First-principles data

the gas-phase protolysis CoCl2 + CH3OH → Co(CH3O)Cl + HCl by ωB97X-D3(BJ) => length of the newly formed Co–O bond in the first product 1.72 Å, Mayer bond order (MBO) of the newly formed Co–O bond in the first product 1.02, Hirshfeld partial charge on the Co atom of the first product 0.45 e, distance between the newly bonded H and Cl atoms in the second product 1.28 Å, Mayer bond index for the H-Cl bond formed in the second product 0.99